Calculated properties

formula  space group  system  method  remark  static k value  experiment
ScGaGeSiO7  P1  -3% biaxial strain in the (001) plane, other dimensions held  DFT (r2SCAN)  -  10  -
HfSiC2  R3m  +2.25% biaxial strain in the (0001) plane, other dimensions held  DFT-PBE  -  17  -
Na2SnMoO6  R-3  -  DFT-PBEsol  -  43  -
Zn2SSe  R3m  +2.4% uniaxial strain along [0001], other dimensions held  DFT-PBEsol  doubtful  10  -
Cd2SSe  R3m  -  DFT (r2SCAN)  doubtful  10  -
ScAlO3  R3m  -  DFT-PBEsol  -  15  -
Al3As2Sb  I-4m2  -  DFT-PBEsol  doubtful  13  -
w-BN  -  -1.5% biaxial strain in the (0001) plane  DFT-PBEsol  -  7  unstrained BN (cubic): static permittivity = 7.1 (polycrystal, 298 K, hot-pressed compact of crystallites, infrared reflectivity oscillator analysis)
Mg2SSe  R3m  -  DFT-PBEsol  -  7  -
Cs2IBr  Fm-3m  +1.6% biaxial strain in the (001) plane  DFT (LDA)  -  8  -
Y2ScAlO6  P-6m2  at 6 GPa  DFT-PBEsol  -  17  -
Ge3Si3N8  P-6  +0.5% uniaxial strain along [0001]  DFT-PBEsol  -  9  -